Calculated properties

[r2SCAN] Mo2CoP3 (space group P63/mmc): highest Γ-point phonon frequency without LO–TO splitting = 414 cm⁻¹, frequency of the lowest-lying optical mode = 91 cm⁻¹, rms vibrational wavenumber = 284 cm⁻¹
[r2SCAN] 2H-TaSe2 (space group P63/mmc): ρ = 8.01 g/cm^3 [measured: density 8.66 g/cm³ (2H)]
[r2SCAN] PdSbAs (space group P2_13): smallest principal plasma frequency = 2.51 eV, ħω_p (largest principal component) = 2.51 eV, root-mean-square band velocity at E_F = 4.45 10⁵ m/s, ρ × λ = 36.9 10⁻¹⁶ Ω m², best-axis resistivity scaling figure of merit ρ_0 × λ = 36.9 10⁻¹⁶ Ω m², ρλ along the worst axis = 36.9 10⁻¹⁶ Ω m²
[r2SCAN] FeBiS (space group P2_1/c): net spin moment = 0.0 Bohr magnetons per atom